Crystal	Symmetry	Theory	c<sub>44</sub> [GPa]
Li2BiSbO6	P4/m	PET-OMat-S (machine-learned potential)	44.18
Sn<sub>2</sub>CGe	P3m1, #156	PET-OMAD-S (machine-learned potential)	32.47